Simulation summary

Pt₂PdGe₄ (R3̄m, no. 166) / DFT-HSE06 / density of states within about 0.2 eV of the Fermi energy: 0.283 states/eV per atom
TaMo₂S₃Se₃ (Cm, no. 8), nanosheet, 1 layer thick / HISS / density of states within about 0.2 eV of the Fermi energy: 0.222 states/eV per atom
Ca2AuGa (Amm2), (110) surface, 9.1 Å film / r2SCAN+D3(BJ)-ATM+SOC / density of states within about 0.2 eV of the Fermi energy: 0.637 states/eV per atom
Mg₂ScPd (1 1 0) (F4̄3m, no. 216), d_slab = 9.4 Å / DFT-HSE06 / density of states within about 0.2 eV of the Fermi energy: 0.534 states/eV per atom